bare Rh(111), surface Rh atom (bonded to 9 Rh, and to N of the adsorbate; 0.1 Å above the adsorbate-free surface's top heavy atom; one of 3 alike) beside intact adsorbed NH, coverage 1.01 per nm²; PBEsol ΔSCF on r2SCAN+rVV10 geometries; Rh 3d5/2 BE (vs. EF, one-point calibration to experiment): 307.11 eV; Rh 3d5/2 core-level shift with respect to the substrate line: -0.11 eV